## Pb3P2Se6 (P-3)
r2SCAN meta-GGA results
mass density: 6.050 g/cm³
average nearest-neighbor distance ⟨dNN⟩: 2.494 Å
cell parameter a: 7.368 Å
unit-cell parameter c: 6.757 Å
average distance between Pb and its 6 nearest neighbours: 3.123 Å